DFT results

When P solute at the Σ13 (510)/[001] symmetrical tilt grain boundary of bcc Mo (optimal segregation site, A = 0.76 nm² per solute atom) is calculated with r2SCAN, the nearest Mo neighbour distance from the P solute is 2.43 angstrom, the Bader charge of the phosphorus solute is -1.29 e and the site volume of the P solute from Voronoi tessellation is 12.3 Å3.